Relaxed structures from a DFT study of Y on Zn's site in MgZnO2 (Pmc21)

They can include metastable forms and reference structures, such as a clean host or a free molecule. Learned potentials proposed many of the starting structures, and made any amorphous part.

A periodic cell (Mg16O32YZn15, charge +1), relaxed in r2SCAN with forces of up to 0.11 eV/Å left:
64
Lattice="-6.5291 5.614 5.1527 -6.5291 5.614 -5.1527 -6.5291 -5.614 5.1527" pbc="T T T"
Mg -6.589 4.593 -2.583
O -8.209 3.734 -1.967
O -4.899 3.805 -2.001
O -9.819 6.524 -1.967
Mg -9.784 0.934 -0.103
Zn -11.428 3.767 -0.057
Mg -6.54 0.983 0.02
Mg -3.257 0.984 0.02
Zn -8.192 3.732 0.015
Zn -4.899 3.74 -0.012
Mg -13.039 6.581 -0.003
Mg -9.816 6.582 -0.003
Zn -11.428 9.36 0.023
O -11.427 1.84 0.527
O -8.206 1.846 0.596
O -4.899 1.865 0.592
O -6.544 4.641 0.622
O -13.039 4.704 0.609
O -9.817 4.704 0.609
O -11.427 7.484 0.613
O -13.064 10.328 0.598
Mg -9.737 -1.022 2.57
Mg -6.525 -0.949 2.578
Mg -3.271 -0.949 2.579
Zn -14.751 1.861 2.576
Zn -8.103 1.861 2.576
Zn -4.898 1.872 2.573
Mg -16.325 4.602 2.58
Mg -6.53 4.602 2.58
Mg -13.091 4.771 2.576
Mg -9.764 4.771 2.577
Zn -14.701 7.497 2.57
Zn -11.427 7.516 2.596
Y -11.427 1.885 2.686
O -4.898 -1.894 3.113
O -16.341 6.504 3.083
O -8.116 -1.88 3.184
O -13.18 0.831 3.249
O -6.506 0.91 3.186
O -14.655 3.746 3.157
O -8.199 3.746 3.157
O -4.899 3.738 3.191
O -11.428 3.941 3.197
O -13.072 6.601 3.208
O -9.783 6.601 3.208
O -9.673 0.83 3.25
Mg -6.541 -4.68 5.051
Zn -14.688 3.749 5.149
Zn -8.168 3.748 5.148
Zn -8.136 -1.882 5.166
Mg -13.131 0.891 5.236
Mg -9.724 0.891 5.238
Zn -11.428 3.826 5.214
O -11.428 1.851 5.557
O -8.121 -3.769 5.749
O -14.721 1.873 5.743
O -8.134 1.873 5.744
O -9.783 -0.973 5.775
O -16.321 4.715 5.752
O -13.078 4.72 5.765
O -9.777 4.72 5.766
Zn -11.428 1.858 7.631
Zn -14.683 1.882 7.722
O -13.043 0.889 8.237

A periodic cell (Mg40O80YZn39, charge +1), relaxed in r2SCAN with forces of up to 0.32 eV/Å left:
160
Lattice="13.0582 0 0 6.5291 5.614 -10.3053 6.5291 11.228 5.1527" pbc="T T T"
Mg 6.476 4.578 -7.734
Mg 9.842 4.581 -7.735
Mg 16.312 4.65 -7.739
Mg 13.067 4.65 -7.74
Zn 11.503 7.488 -7.739
Zn 14.691 7.494 -7.736
Zn 17.876 7.487 -7.734
Mg 13.056 10.281 -7.74
Mg 16.323 10.282 -7.738
Mg 9.832 10.39 -7.727
Mg 19.545 10.392 -7.724
Y 8.162 7.486 -7.588
O 11.403 9.369 -7.156
O 14.689 9.375 -7.153
O 17.975 9.369 -7.154
O 6.391 6.44 -7.058
O 9.93 6.442 -7.058
O 13.085 6.521 -7.124
O 16.295 6.519 -7.12
O 21.217 9.567 -7.104
O 13.059 12.15 -7.139
O 16.32 12.151 -7.139
O 19.568 12.229 -7.117
O 22.872 12.227 -7.119
Zn 4.877 3.721 -5.154
Zn 11.448 3.725 -5.156
Zn 14.694 3.748 -5.166
Mg 13.076 6.567 -5.154
Mg 16.304 6.567 -5.15
Zn 11.436 9.362 -5.153
Zn 14.687 9.364 -5.155
Zn 17.939 9.364 -5.151
Mg 13.063 12.195 -5.164
Mg 16.315 12.197 -5.164
Zn 14.684 14.982 -5.167
Zn 17.947 14.984 -5.169
Zn 21.214 14.989 -5.158
Zn 24.478 14.983 -5.169
Zn 8.159 3.728 -5.149
Mg 6.452 6.508 -5.07
Mg 9.869 6.508 -5.07
Zn 8.158 9.457 -5.079
Mg 19.576 12.226 -5.146
Mg 22.861 12.222 -5.147
O 8.16 7.471 -4.762
O 13.062 4.697 -4.554
O 16.322 4.697 -4.552
O 11.457 7.487 -4.554
O 14.689 7.486 -4.562
O 17.924 7.489 -4.555
O 9.817 10.338 -4.552
O 13.058 10.322 -4.562
O 16.317 10.323 -4.561
O 19.559 10.341 -4.552
O 11.441 13.107 -4.569
O 14.689 13.106 -4.566
O 17.937 13.109 -4.567
O 21.22 13.106 -4.566
O 19.577 15.935 -4.558
O 22.854 15.936 -4.557
O 6.519 4.646 -4.526
O 9.803 4.645 -4.528
O 13.057 15.938 -4.545
O 16.314 15.94 -4.545
Zn 8.159 7.469 -2.664
Zn 4.905 1.867 -2.596
Zn 8.166 1.861 -2.579
Zn 11.428 1.867 -2.597
Zn 14.694 1.868 -2.611
Mg 6.525 4.624 -2.561
Mg 9.799 4.625 -2.562
Mg 13.06 4.656 -2.588
Mg 16.322 4.656 -2.586
Zn 11.451 7.49 -2.565
Zn 14.687 7.488 -2.576
Zn 17.931 7.49 -2.566
Mg 9.806 10.269 -2.578
Mg 13.067 10.277 -2.588
Mg 16.314 10.277 -2.587
Mg 19.575 10.272 -2.578
Zn 11.419 13.065 -2.582
Zn 14.693 13.1 -2.577
Zn 17.964 13.069 -2.58
Zn 21.224 13.096 -2.574
O 8.161 9.337 -2.061
O 4.883 3.743 -1.982
O 8.163 3.741 -1.98
O 11.441 3.743 -1.981
O 14.69 3.746 -2.002
O 6.538 6.528 -2.038
O 9.784 6.529 -2.039
O 13.065 6.521 -1.97
O 16.315 6.523 -1.972
O 11.437 9.369 -1.999
O 14.69 9.367 -1.992
O 17.945 9.37 -2
O 9.787 12.13 -1.981
O 13.065 12.145 -1.98
O 16.32 12.145 -1.979
O 19.597 12.134 -1.983
O 11.385 14.939 -1.984
O 17.992 14.942 -1.985
O 14.689 15.003 -1.991
O 21.218 14.975 -1.996
Mg 3.282 0.937 -0.071
Mg 13.039 0.935 -0.069
Zn 8.165 9.337 -0.053
Mg 6.528 0.963 -0.008
Mg 9.795 0.964 -0.006
Zn 4.891 3.747 0.002
Zn 8.165 3.749 0.004
Zn 11.436 3.746 0.004
Zn 14.688 3.779 -0.04
Mg 6.533 6.569 -0.046
Mg 9.792 6.568 -0.045
Mg 13.062 6.58 -0.005
Mg 16.321 6.581 -0.005
Zn 11.435 9.362 -0.01
Zn 14.695 9.364 -0.001
Zn 17.954 9.365 -0.011
Mg 9.792 12.175 -0.013
Mg 13.062 12.177 -0.009
Mg 16.325 12.179 -0.008
Mg 19.595 12.178 -0.015
O 1.631 1.849 0.555
O 4.879 1.858 0.589
O 8.162 1.867 0.584
O 11.444 1.858 0.592
O 3.255 4.702 0.613
O 6.523 4.703 0.588
O 9.804 4.704 0.589
O 13.068 4.702 0.616
O 8.162 7.465 0.553
O 11.417 7.472 0.561
O 14.692 7.479 0.591
O 17.966 7.474 0.56
O 9.783 10.295 0.563
O 13.059 10.307 0.599
O 16.328 10.309 0.599
O 19.604 10.297 0.563
O 11.425 13.07 0.576
O 14.693 13.076 0.585
O 17.962 13.073 0.576
O 21.223 13.092 0.562
Zn 8.159 7.482 2.549
Mg 6.541 10.268 2.534
Mg 9.781 10.267 2.534
Zn 4.925 7.519 2.552
Zn 11.398 7.519 2.553
Zn 14.692 7.524 2.58
Mg 13.054 10.284 2.571
Mg 16.327 10.286 2.571
O 8.161 9.363 3.149
O 11.412 9.392 3.15
O 17.968 9.391 3.15
O 9.792 12.138 3.133
O 19.595 12.138 3.134
O 14.691 9.399 3.163
O 13.056 12.153 3.178
O 16.332 12.154 3.179

A periodic cell (Mg16O32YZn15, charge +1), relaxed in HSE06 with forces of up to 0.12 eV/Å left:
64
Lattice="-6.5291 5.614 5.1527 -6.5291 5.614 -5.1527 -6.5291 -5.614 5.1527" pbc="T T T"
Mg -6.585 4.594 -2.587
O -8.204 3.735 -1.968
O -4.898 3.798 -2
O -9.823 6.526 -1.967
Mg -9.785 0.934 -0.091
Zn -11.427 3.77 -0.061
Mg -6.539 0.981 0.017
Mg -3.258 0.981 0.016
Zn -8.187 3.73 0.012
Zn -4.899 3.739 -0.012
Mg -13.041 6.581 0
Mg -9.815 6.581 -0.001
Zn -11.427 9.356 0.021
O -11.428 1.849 0.539
O -8.201 1.848 0.598
O -4.898 1.866 0.593
O -6.542 4.645 0.619
O -13.041 4.699 0.603
O -9.814 4.699 0.604
O -11.428 7.483 0.616
O -13.065 10.321 0.593
Mg -9.741 -1.019 2.567
Mg -6.529 -0.948 2.577
Mg -3.268 -0.949 2.578
Zn -14.758 1.862 2.575
Zn -8.097 1.862 2.575
Zn -4.899 1.876 2.572
Mg -6.529 4.613 2.579
Mg -13.09 4.762 2.573
Mg -9.765 4.762 2.574
Zn -14.698 7.498 2.571
Zn -11.428 7.512 2.596
Y -11.426 1.872 2.697
O -4.899 -1.889 3.113
O -16.34 6.514 3.092
O -8.122 -1.88 3.184
O -13.184 0.835 3.243
O -9.671 0.835 3.243
O -6.503 0.913 3.186
O -14.661 3.745 3.158
O -8.194 3.745 3.157
O -4.899 3.741 3.19
O -11.428 3.924 3.198
O -13.072 6.594 3.202
O -9.783 6.595 3.202
Mg -6.542 -4.68 5.062
Zn -14.687 3.744 5.148
Zn -8.169 3.744 5.147
Zn -8.14 -1.884 5.164
Mg -13.128 0.897 5.232
Mg -9.727 0.896 5.232
Zn -11.428 3.832 5.215
O -11.427 1.86 5.563
O -14.719 1.871 5.748
O -8.136 1.872 5.748
O -16.32 4.708 5.746
O -8.125 -3.765 5.751
O -9.784 -0.969 5.772
O -13.078 4.717 5.763
O -9.778 4.717 5.764
Zn -11.428 1.862 7.641
Mg -9.798 -1.001 7.732
Zn -14.686 1.884 7.724
O -13.044 0.9 8.245

A periodic cell (Mg16O32YZn15, net moment 1 μB), relaxed in HSE06 with forces of up to 0.11 eV/Å left:
64
Lattice="-6.5291 5.614 5.1527 -6.5291 5.614 -5.1527 -6.5291 -5.614 5.1527" pbc="T T T"
Mg -6.585 4.593 -2.587
O -8.203 3.734 -1.97
O -4.899 3.798 -2.002
O -9.822 6.524 -1.967
Mg -9.787 0.934 -0.088
Zn -11.427 3.769 -0.056
Mg -6.54 0.981 0.015
Mg -3.257 0.981 0.015
Zn -8.189 3.732 0.012
Zn -4.898 3.743 -0.012
Mg -13.04 6.581 -0.002
Mg -9.816 6.581 -0.003
Zn -11.428 9.36 0.019
O -11.428 1.846 0.553
O -8.201 1.848 0.594
O -4.898 1.866 0.589
O -6.543 4.646 0.621
O -13.042 4.705 0.605
O -9.813 4.705 0.606
O -11.428 7.485 0.611
O -13.064 10.324 0.597
Mg -9.741 -1.021 2.566
Mg -6.528 -0.95 2.58
Mg -3.269 -0.95 2.581
Zn -14.758 1.861 2.572
Zn -8.098 1.861 2.572
Zn -4.899 1.872 2.569
Mg -16.327 4.612 2.581
Mg -6.529 4.612 2.58
Mg -13.092 4.763 2.573
Mg -9.764 4.762 2.574
Zn -14.701 7.494 2.572
Zn -11.428 7.51 2.594
Y -11.424 1.877 2.712
O -4.899 -1.892 3.115
O -16.342 6.51 3.095
O -8.123 -1.881 3.182
O -13.182 0.831 3.242
O -9.672 0.831 3.242
O -6.504 0.91 3.186
O -14.66 3.744 3.156
O -8.195 3.743 3.156
O -4.899 3.737 3.187
O -11.428 3.928 3.197
O -13.072 6.593 3.203
O -9.784 6.593 3.202
Mg -6.539 -4.68 5.065
Zn -14.686 3.748 5.148
Zn -8.169 3.748 5.147
Zn -8.138 -1.882 5.164
Mg -13.132 0.894 5.231
Mg -9.723 0.894 5.231
Zn -11.427 3.836 5.218
O -11.428 1.857 5.542
O -8.125 -3.765 5.747
O -14.72 1.873 5.745
O -8.135 1.873 5.746
O -16.32 4.71 5.749
O -9.783 -0.968 5.775
O -13.078 4.722 5.768
O -9.777 4.723 5.769
Zn -11.428 1.86 7.631
Zn -14.684 1.88 7.724
O -13.042 0.896 8.248

A periodic cell (Mg16O32YZn15, charge +1), relaxed in DD-RSH-CAM with forces of up to 0.19 eV/Å left:
64
Lattice="-6.5291 5.614 5.1527 -6.5291 5.614 -5.1527 -6.5291 -5.614 5.1527" pbc="T T T"
Mg -6.585 4.599 -2.584
O -8.2 3.737 -1.975
O -4.899 3.798 -2.002
O -9.824 6.526 -1.961
Mg -9.778 0.928 -0.079
Zn -11.427 3.775 -0.063
Mg -6.537 0.969 0.01
Mg -3.26 0.969 0.01
Zn -8.183 3.733 0.011
Zn -4.899 3.741 -0.007
Mg -13.04 6.573 0.002
Mg -9.815 6.573 0.002
Zn -11.427 9.357 0.014
O -11.427 1.846 0.537
O -8.191 1.847 0.592
O -4.899 1.861 0.585
O -13.043 4.697 0.606
O -9.812 4.697 0.606
O -6.541 4.655 0.622
O -11.427 7.481 0.607
O -13.063 10.32 0.601
Mg -9.741 -1.015 2.569
Mg -6.53 -0.943 2.579
Mg -3.267 -0.943 2.579
Zn -14.766 1.862 2.574
Zn -8.089 1.862 2.574
Zn -4.898 1.873 2.571
Mg -6.527 4.631 2.579
Mg -13.092 4.757 2.572
Mg -9.764 4.758 2.572
Zn -14.695 7.494 2.572
Zn -11.427 7.507 2.591
Y -11.428 1.88 2.687
O -4.898 -1.883 3.109
O -16.338 6.521 3.11
O -8.126 -1.877 3.178
O -13.183 0.839 3.239
O -9.673 0.839 3.239
O -6.502 0.912 3.192
O -14.668 3.749 3.155
O -8.187 3.749 3.155
O -4.899 3.746 3.177
O -11.427 3.92 3.198
O -13.07 6.584 3.2
O -9.784 6.585 3.2
Mg -6.548 -4.686 5.074
Zn -14.688 3.745 5.149
Zn -8.167 3.745 5.149
Zn -8.143 -1.881 5.164
Mg -13.131 0.896 5.224
Mg -9.724 0.896 5.224
Zn -11.428 3.831 5.218
O -11.428 1.853 5.564
O -8.135 -3.767 5.745
O -14.718 1.867 5.745
O -8.137 1.867 5.744
O -9.785 -0.959 5.775
O -16.322 4.706 5.754
O -13.077 4.714 5.769
O -9.779 4.714 5.769
Mg -9.799 -0.983 7.731
Zn -14.688 1.88 7.725
Zn -11.427 1.86 7.652
O -13.046 0.907 8.263

A periodic cell (Mg16O32YZn15, net moment 1 μB), relaxed in DD-RSH-CAM with forces of up to 0.15 eV/Å left:
64
Lattice="-6.5291 5.614 5.1527 -6.5291 5.614 -5.1527 -6.5291 -5.614 5.1527" pbc="T T T"
Mg -6.583 4.598 -2.584
Mg -9.797 4.67 -2.573
O -8.2 3.738 -1.977
O -4.898 3.796 -2.003
O -9.824 6.524 -1.96
Mg -9.78 0.927 -0.075
Zn -11.427 3.774 -0.059
Mg -6.537 0.969 0.009
Mg -3.26 0.969 0.009
Zn -8.184 3.734 0.011
Zn -4.899 3.745 -0.006
Mg -13.04 6.573 0.001
Mg -9.815 6.573 0.001
Zn -11.427 9.359 0.013
O -11.427 1.845 0.548
O -8.191 1.847 0.589
O -4.899 1.861 0.582
O -13.044 4.702 0.607
O -9.81 4.703 0.607
O -6.542 4.656 0.625
O -11.427 7.482 0.604
O -13.063 10.321 0.604
Mg -9.742 -1.017 2.568
Mg -6.529 -0.944 2.58
Zn -14.766 1.862 2.571
Zn -8.089 1.862 2.571
Zn -4.899 1.87 2.569
Mg -6.527 4.631 2.58
Mg -13.094 4.759 2.57
Mg -9.761 4.759 2.57
Zn -14.698 7.492 2.573
Zn -11.428 7.505 2.59
Y -11.429 1.88 2.7
O -4.898 -1.884 3.11
O -16.34 6.518 3.114
O -8.126 -1.876 3.176
O -13.184 0.834 3.239
O -9.671 0.834 3.239
O -6.503 0.91 3.193
O -14.668 3.748 3.153
O -8.187 3.748 3.153
O -4.899 3.744 3.175
O -11.428 3.924 3.196
O -13.07 6.583 3.201
O -9.785 6.584 3.201
Mg -6.546 -4.687 5.078
Zn -14.687 3.748 5.148
Zn -8.168 3.748 5.148
Zn -8.142 -1.88 5.164
Mg -13.132 0.894 5.224
Mg -9.723 0.894 5.224
Zn -11.428 3.835 5.219
O -11.427 1.852 5.546
O -8.135 -3.767 5.741
O -14.718 1.867 5.742
O -8.137 1.867 5.742
O -9.783 -0.958 5.777
O -16.321 4.707 5.757
O -13.077 4.72 5.772
O -9.778 4.72 5.772
Zn -11.428 1.858 7.646
Mg -9.799 -0.983 7.733
Zn -14.686 1.878 7.725
O -13.045 0.904 8.267
